DFT results

Q: What does DFT (PBEsol) give for Hf2N2S (P-3m1, No. 164) (remark: without LO-TO splitting)?
A: The highest zone-center phonon is 627 cm-1.

Task: estimate the r2SCAN meta-GGA result for Rb2Li2SnO4 (C2/m, No. 12) (remark: without LO-TO splitting).
Answer: highest zone-center phonon 648 cm-1

Q: What does r2SCAN meta-GGA give for MgAs2 (I4122, No. 98) (at 3 GPa) (remark: without LO-TO splitting)?
A: The highest zone-center phonon is 325 cm-1.

Q: What does DFT (PBEsol) give for Ca8CdPd3 (P422, No. 89) (remark: without LO-TO splitting)?
A: The highest zone-center phonon is 211 cm-1.

Task: estimate the vdW-DF2 result for TiPtPd2 (P4/mmm, No. 123) (remark: without LO-TO splitting).
Answer: highest zone-center phonon 184 cm-1

Q: What does DFT (PBEsol) give for PdNi2Al (P4/mmm, No. 123) (-0.5% uniaxial strain along [001]) (remark: without LO-TO splitting)?
A: The highest zone-center phonon is 309 cm-1.

Q: What does HSEsol give for SiGe4C (P3m1, No. 156) (remark: without LO-TO splitting)?
A: The highest zone-center phonon is 671 cm-1.

Q: What does DFT (PBEsol) give for GaAlNP (P3m1, No. 156) (-0.75% uniaxial strain along [11-20]) (remark: without LO-TO splitting)?
A: The highest zone-center phonon is 703 cm-1.